Computed values

compound	functional	remark	added surface stress [N/m]
⅔ H + ⅓ NH2 on the Si face of 3C-SiC(111)	our DFT code (LDA)	counted from the hydrogen-terminated face	0.00049
CN/N-modified Si(111) (θ_CN = 2/3, θ_N = 1/3)	DFT-PBEsol	counted from the hydrogen-terminated face	5.87
F/Si(111) at +2% strain	our DFT code (LDA)	counted from the hydrogen-terminated face	-0.338
CN/F/P-terminated 3C-SiC(111) (C face, θ = 1/3 each, ε = +2.5%)	DFT-PBEsol	counted from the hydrogen-terminated face	-4.88
⅓ CN + ⅓ F + ⅓ P on the C face of 3C-SiC(111) at −1% strain	DFT-PBEsol	counted from the hydrogen-terminated face	-4.35
⅔ H + ⅓ Br on diamond (111) at −1.5% strain	DFT-PBEsol	counted from the hydrogen-terminated face	-0.949
Si-face 3C-SiC(111) with a 1:1:1 mixed Br/CN/I termination at +3% strain	DFT-PBEsol	counted from the hydrogen-terminated face	-6.00
Br/3C-SiC(111) (Si face, ε = −2.5%)	DFT-PBEsol	counted from the hydrogen-terminated face	-11.4
Si(111) surface with 2/3 ML CH₃ and 1/3 ML I at a strain of +1.5%	DFT-PBEsol	counted from the hydrogen-terminated face	-0.386
⅔ F + ⅓ SiH3 on Si(111)	VASP (PBE)	counted from the hydrogen-terminated face	-0.131
Si(111) with mixed F/H/OLi termination (1/3 ML each) under +3% strain	our DFT code (LDA)	counted from the hydrogen-terminated face	0.0591
⅔ H + ⅓ CCH on the Si face of 3C-SiC(111) at −2% strain	VASP (PBE)	counted from the hydrogen-terminated face	-0.362
⅔ CN + ⅓ CH3 on the C face of 3C-SiC(111) at −1% strain	VASP (PBE)	counted from the hydrogen-terminated face	-3.80
Si-polar (111) surface of zinc-blende SiC with a mixed monolayer (⅓ OH, ⅔ H) under an applied strain of −1%	our DFT code (LDA)	counted from the hydrogen-terminated face	0.0968
Si(111) surface with 2/3 ML OCH₃ and 1/3 ML F at a strain of +1%	our DFT code (LDA)	counted from the hydrogen-terminated face	-0.401
F/Ge(111) at −2% strain	our DFT code (LDA)	counted from the hydrogen-terminated face	-0.995